First-principles data

| Compound | Theory | Remark | Result | experiment |
|---|---|---|---|---|
| monolayer WSi2N4/CoSi2(110) interface | r²SCAN+rVV10 with HSE06 band edges | this method failed a lab check: a barrier's change between two contacts, against spectra | Ec − EF at the interface 1.77 eV; EF − Ev at the interface 0.922 eV | - |
| Fm-3m Au(100) on P42/mnm GeO2(100) | r²SCAN+rVV10 | this method failed a lab check: work of separation | ideal work of separation (W_sep) 0.547 J/m² | - |
| PbF4(001)/CaSnF6(11-20) stack | r²SCAN+rVV10 | - | ideal work of separation (W_sep) 0.487 J/m²; shortest distance across the interface 2.18 Å; interface dipole barrier 0.249 eV | - |
| monolayer GeS/IrO2(110) interface | r²SCAN+rVV10 with HSE06 band edges | the sheet didn't stay whole; this method failed a lab check: a barrier's change between two contacts, against spectra | Ec − EF at the interface 1.49 eV; EF − Ev at the interface 0.911 eV | - |
| RbF(100)/monoclinic Al2O3(100) stack | r²SCAN+rVV10 | - | ideal work of separation (W_sep) 0.637 J/m²; shortest distance across the interface 1.88 Å; interface dipole barrier -2.82 eV | - |
| GaAs–Ge heterointerface (substrate: GaAs(110)) | HSE06+SOC | - | VBO (first layer − the second layer) -0.583 eV; theoretical bandgap of the first layer 1.30 eV; theoretical bandgap of the second layer 0.711 eV | the interface of Ge with GaAs: valence band offset = 0.55 eV (in size, (001) face, Ga-terminated interface) |
| W(110) bonded to YAlO3(001) (orthorhombic perovskite type) | r²SCAN+rVV10 with HSE06 band edges | - | Ec − EF at the interface 3.20 eV | - |
| AuPt deposited on a-HfSiO4 | DFT (r2SCAN) | a learned potential made the glass | Φm,vac (separated metal slab) 5.23 eV; ideal work of separation with unrelaxed surfaces 0.457 J/m² | - |